Calculated properties

We ran GGA-PBE on a (11-20)-oriented surface of SiGe in R-3m (5.9 Å film, hydrogen-capped) and found that its surface energy relative to the bulk and H2 molecules is 0.230 J/m².

We ran GGA-PBE on a (0001)-oriented surface of 2H-silicon (12.7 Å film, hydrogen-capped) and found that its surface energy relative to the bulk and H2 molecules is 0.105 J/m².

When a (111)-oriented surface of diamond-cubic germanium in Fd-3m (16.6 Å film, hydrogen-capped) is calculated with GGA-PBE, the surface energy relative to the bulk and H2 molecules is 0.297 J/m².